{"formula": "bare (100) face of TiN", "case": "surface N atom (bonded to 5 Ti, and to Mo of the adsorbate; 0.1 Å below the adsorbate-free surface's top heavy atom) beside intact adsorbed MoO2Cl2, coverage 0.86 per nm²", "xc": "r²SCAN+rVV10", "minimum N–Ti bond length [angstrom]": 1.98, "longest N–Ti bond length [angstrom]": 2.17, "substrate–adsorbate bond distance d(N–Mo) [angstrom]": 2.02}